First-principles data

We ran r²SCAN on oxygen vacancy with 2 incorporated fluorine atoms near the interface of amorphous ZrO2 on amorphous SiO2 (a-ZrO2 side of interface 1, d = 1.2 Å) (remark: one site in one model; shallow levels aren't counted) and found that its stable charge state across the a-ZrO2 band gap is 0.00 e.